We ran r²SCAN+rVV10 with PBEsol's Born charges and ε∞ on anatase-phase TiO2 (film orientation: (112), biaxial strain: 0%, space group: I41/amd, axes: ideal anatase cell with a ≤ b, single domain, fixed strain, 0 K) (remark: this method missed its lab check) and found that its effective dielectric constant perpendicular to the film plane over a ±1 MV/cm field range is 50.2, its change in out-of-plane polarization from 0 to 1 MV/cm is 4.36 μC cm⁻² and its energy-storage density W at 1 MV/cm normal to the film is 2.17 J/cm³.